First-principles data

r2SCAN+rVV10 gives Fr2RbBr3 [P-3m1] a distance to the next valence band of 0.00 eV.